Simulation summary

[WC] GeSe (R-3m), 2D sheet, 4-layer-thick film (remark: doubtful): average electron effective mass = 0.13 m_e
[DFT-LDA] Mg2Ir3Zn6 (C2/m): average DOS within approximately ±0.4 eV of the Fermi level = 0.392 states/eV per atom